exchange reaction Pt(CH3)2(CO)2(g) + Si2H6(g) → PtH(CH3)(CO)2(g) + CH3SiH2SiH3(g) by ωB97X-D3(BJ) → length of the new platinum–hydrogen bond in the first reaction product 1.60 Å, MBO of the newly formed Pt–H bond in product 1 0.85, Hirshfeld charge q(Pt) in the first product 0.19 e, length of the newly formed Si–C bond in the second product 1.88 Å, Mayer's bond order for the new silicon-carbon bond in the second-listed product 1.11, q_Hirshfeld(Si) at the reaction site in the second product 0.23 e
initially bare amorphous HfO2 surface at an adsorbed HBr coverage of 2.5 nm⁻², periodic surface cell, 1.20 nm² in area by r2SCAN+rVV10 (remark: a rebuilt layer, which a real surface needn't reach; from a provisional projection; one patch of a glass that a learned potential made) → arithmetic mean of the H-O ICOHP over added H atoms bonded to 1 O -9.11 eV, mean ICOBI per H–O bond, added H with 1 O neighbors 0.76
a-InGaZnO4 at a low density of 5.24 g/cm³, O atom (bonded to 2 Ga and 1 Zn; 3.33 Å from the defect) at interstitial H (charge +1; as a hydroxyl; nearest metals Ga at 2.4 Å, Zn at 2.7 Å, Zn at 2.9 Å, Zn at 2.9 Å and Ga at 3.1 Å) by DFT-r2SCAN (remark: not checked against measurements; a learned potential made the glass; without the cell's charged background, about 0.2 eV higher per unit of positive charge; with the core hole its sign may differ) → O 1s BE shift (initial state only) vs. mean O BE of the defect-free film 0.07 eV, initial-state contribution to the O 1s binding energy shift, referenced to the same atom with no defect present 0.05 eV
gaseous SiFCl2I⁻, doublet, anion of: dichlorofluoroiodosilane by ωB97X-D3(BJ) → Si–F separation 1.621 Å, min. Si-Cl distance (centre to ligand) 2.112 Å, largest Si–Cl separation between centre and ligand 2.189 Å, Si–I separation 2.731 Å, Cl–Si–Cl valence angle 101 deg, min ∠Cl-Si-F 97 deg
wurtzite gallium mononitride (P6_3mc, No. 186), Sc substituting for Ga (Sc_Ga), neutral charge state, defect density 1×10²⁰ cm⁻³ by PBEsol (partly with r2SCAN force constants) + T-matrix and Boltzmann transport (remark: the same calculation in r2SCAN missed its lab check; from a small supercell, whose images affect the defect strongly) → in-plane (⊥ c) lattice thermal conductivity at 300 K 167 W/mK, phonon thermal conductivity parallel to the c-axis at T = 300 K 159 W/mK
orthorhombic perovskite lead(II) zirconate (Pbam, No. 55), Ca substituting for Zr (Ca_Zr) by DD-RSH-CAM (remark: a further charge may be stable) → highest stable charge state 0.00 e, lowest stable charge state q -2 e
bare Si(001)-2×1, band of the symmetric Si-H stretch of SiH2 bonded to two Ge (one mode per cell) at the reacting site after the step SiH2(g) → SiH2* (at neighbouring atoms of two dimers in one row (bare Ge and bare Ge)), computational cell 2.4 nm² in area by rev-vdW-DF2 (remark: the product may have lower forms) → bond length averaged over the stretching bonds 1.504 Å
the gas-phase reaction MoO2I2 + SiH4 → MoO2HI + SiH3I by transition-state theory on ωB97M-V//PBE0-D3(BJ) (remark: not checked against measurements) → base-10 logarithm of the per-molecule reaction rate in s⁻¹ at 200 °C and p(co-reactant) = 100 Pa -9.7, base-10 logarithm of the per-molecule reaction rate in s⁻¹ at 300 °C and p(co-reactant) = 100 Pa -7.5, base-10 logarithm of the per-molecule reaction rate in s⁻¹ at 400 °C and p(co-reactant) = 100 Pa -5.9
clean Mo(110) surface after uptake of 10.7 N atoms/nm², reaction NH3(g) → N(surface) + 3/2 H2(g), periodic surface cell, 0.84 nm² in area by rev-vdW-DF2//r2SCAN+rVV10 (remark: r2SCAN+rVV10 missed its lab check; a rebuilt layer, which a real surface needn't reach) → mean reaction energy between zero coverage and this coverage -0.68 eV
wurtzite AlN with Mg on 33.3% of the cation sites and Ta on 16.7% of the cation sites, stress-free, one quasi-random Al24Mg16Ta8N48 cell by DFT-HSE06 (remark: this method missed its lab check) → computed band gap E_g (counting any defect levels) 2.74 eV
CF4 on Ir(211) by optB88-vdW//rev-vdW-DF2 (remark: the same calculation in rev-vdW-DF2 missed its lab check) → E_ad (negative = bound) -0.26 eV, formation energy w.r.t. HF(g) + CH4(g) + H2(g) 2.20 eV
O-covered Pt(111) (0.25 ML, fcc sites, 2×2) by PBEsol on r2SCAN+rVV10 geometries → vacuum work function 5.85 eV
tantalum(IV) carbide (Fm-3m, No. 225), cleavage along the (111) plane, stepped fracture surface, in-plane cell vectors of 6.31 and 6.31 Å at 60° to each other by RPBE on rescaled r2SCAN geometries (remark: not checked against measurements) → relaxed cleavage energy (sum over both faces, most stable structure found in r2SCAN) 5.45 J/m^2
bare (0001) face of ruthenium, HfCl4 adsorbed on a full inhibitor layer of benzenethiol (bound by PhSH → C6H5* + S* + ½ H2; 1.9 per nm²), surface cell area 1.57 nm², p = 10 Pa by transition-state theory on r2SCAN+rVV10 (remark: not checked against measurements; the inhibitors move aside, over an unknown barrier; with estimated vibrations) → log10(equilibrium coverage) of the molecularly adsorbed species at 250 °C, as a fraction of sites and with reactions neglected -6.6
the aqueous cleavage of the Si-N bond of Si(NH2)2F-NHSiH3 (a cluster model of silicon nitride) by H3PO4, 4 further explicit waters, etchant at 1 mol/L, associative path by r2SCAN-D4/SMD//B3LYP-D4 (remark: this method missed its lab check) → Gibbs free energy of the reactant complex relative to the separated reactants at 25 °C 0.9 kJ/mol, ΔG of TS1 for Si-O bond formation at 25 °C with respect to the separate reactants 0.5 kJ/mol, Gibbs free energy at 25 °C of adduct intermediate Int1 referenced to the infinitely separated reactants -40.7 kJ/mol, free energy of the second transition state (2 hydrogen transfers) with respect to the isolated reactants at 25 °C -25.8 kJ/mol, ΔG of the second intermediate vs. separated reactants (adduct, 25 °C) -64.4 kJ/mol, ΔG(TS3, Si–O formation) vs. separated reactants at 25 °C -40.0 kJ/mol
polar orthorhombic (Pca21) Hf0.5Zr0.5O2 with Ca on 6.25% of the cation sites and compensating vacancies on 3.12% of the O sites, (111) film at 0% biaxial strain, one quasi-random Hf15Zr15Ca2O62 cell, single domain, axis 1 the long one and 3 along the polarization as counted from fluorite by r2SCAN+rVV10 (remark: not checked against measurements) → e33 -1.16 C m⁻², e31 -0.87 C m⁻², e32 -1.54 C m⁻², e15 -0.13 C m⁻², e24 0.61 C m⁻²
reaction of SiHCl3 with Si2H6 to form SiH3SiCl3 and SiH4 in the gas phase by transition-state theory with Eckart tunneling on r2SCAN-D4//ωB97X-D3(BJ) (remark: not checked against measurements) → common logarithm of the high-pressure limiting rate coefficient in cm³ molecule⁻¹ s⁻¹ at 100 °C -49.1, common logarithm of the high-pressure limiting rate coefficient in cm³ molecule⁻¹ s⁻¹ at 200 °C -41.8, common logarithm of the high-pressure limiting rate coefficient in cm³ molecule⁻¹ s⁻¹ at 300 °C -37.1, common logarithm of the high-pressure limiting rate coefficient in cm³ molecule⁻¹ s⁻¹ at 400 °C -33.7
the gas-phase dissociative electron attachment e⁻ + SbOF3 → SbF3⁻ + O by B2GP-PLYP-D3(BJ)//ωB97X-D3(BJ) (remark: not checked against measurements) → thermodynamic threshold (T = 0 K) 0.91 eV
bare (111) face of copper, tricarbonyl(trimethylenemethane)ruthenium adsorbed on a full inhibitor layer of aniline (bound by aniline → C6H6N* + ½ H2; 5.4 per nm²), 1.48 nm² of surface per supercell by r2SCAN+rVV10 → nearest-neighbor distance from the molecule's O to inhibitor H 2.63 Å, vertical position of the precursor's Ru atom relative to the topmost non-hydrogen atom of the unperturbed layer, positive above 4.0 Å, Q_Bader(adsorbate) -0.01 e
dmap adsorbed on Ni/Si-terminated NiSi(010) (axes b < a < c), dmap: 1-dimethylamino-2-propoxide by rev-vdW-DF2 → net atoms-in-molecules (AIM) charge of the adsorbate -0.83 e, adsorption-induced work function change at a coverage of one adsorbate per 1.16 nm² -1.39 eV, maximum harmonic vibrational wavenumber of the adsorbate 3047 1/cm
aluminium (Fm-3m, No. 225), decohesion at a (111) layer of palladium atoms substituting for aluminum, Pd areal density 3.63 nm⁻², i.e. 1 per 4 in-plane primitive cells, uncharged cell, interlayer spacing 2.30 Å at the cut by r2SCAN+rVV10 on r2SCAN geometries (remark: not checked against measurements) → relaxed cleavage energy (sum over both faces) 2.17 J/m^2
pair of neutral Li and Cr atoms in vacuum, zero of energy at infinitely separated atoms, lowest electronic state obtained by scalar-relativistic PBE0 (remark: not checked against measurements) → two-body interaction energy at 0.7 Å separation 68.40 eV, two-body interaction energy at 0.8 Å separation 42.59 eV, two-body interaction energy at 0.9 Å separation 26.82 eV, two-body interaction energy at 1 Å separation 17.47 eV, two-body interaction energy at 1.1 Å separation 12.06 eV, two-body interaction energy at 1.2 Å separation 8.586 eV
anatase-type TiO2 doped with 1 Ti-site Dy and 1 O-site F per 8 formula units, lowest-energy arrangement identified, zero stress, space group Cm (No. 8) by r2SCAN+rVV10 (remark: not checked against measurements; the anatase cell is probably only metastable) → smallest lattice constant 3.775 Å, intermediate lattice parameter 3.817 Å, largest unit cell length 10.036 Å, formula-unit volume 36.14 Å³, Δr_max from ideal atomic positions 0.68 Å
amorphous TiO2 with 4.1 OH per 100 Å² of surface, inhibitor layer of acetylacetone (enol) (bound by Hacac + OH* → C5H7O2* + H2O), 1.46 nm² of surface per supercell by ωB97M-V//r2SCAN+rVV10 (remark: r2SCAN+rVV10 missed its lab check on layers' densities and losses; one patch of a glass that a learned potential made; sensitive to the site) → saturated surface coverage, with filling stopped when sites run out or the energy gain per further molecule is more than 1.0 eV below that of the first 2.0 molecules per nm²